DFT results

Crystal  Case  Functional  Remark  Result
atomic F adsorbed on hydroxylated wurtzite ZnO(10-10), with 3.0 terminal OH, 3.0 bridging OH and 3.0 H2O per nm²  at an adsorbate coverage of 0.75 per square nanometre  RPBE-D3//r2SCAN+rVV10  not checked against measurements; a self-trapped state could be lower; the gap nearly closes, so it's sensitive to the cell and method  adsorbate binding energy E_b (more negative = stronger binding) -1.92 eV; adsorption energy referenced to half a gas-phase F₂ molecule -0.94 eV
adsorbed HF on a dried amorphous SiO₂ surface having strained, exposed Si atoms and 1.4 free OH groups per nm²  undissociated, 0.69 molecules/nm²  CCSD(T)-corrected RPA+rSE//r2SCAN+rVV10  not checked against measurements; one small patch, and a learned potential made the glass; the surface is metastable, as it has a lower form  adsorbate binding energy E_b (more negative = stronger binding) -0.60 eV
MoOF2 adsorbed on Mo(111)  -  rev-vdW-DF2  this method missed its lab check  adsorption energy ΔE_ads (exothermic negative) -6.04 eV; formation energy w.r.t. Mo(s) + HF(g) + H₂O(g) + H₂(g) -4.63 eV
HCOOH on the fluorinated (001) surface of monoclinic HfO₂ carrying 7.6 bridging F atoms per nm²  undissociated, 0.95 molecules/nm²  r2SCAN+rVV10  not checked against measurements; one of several forms of this termination; the surface is metastable, as it has a lower form  adsorbate binding energy E_b (more negative = stronger binding) -1.58 eV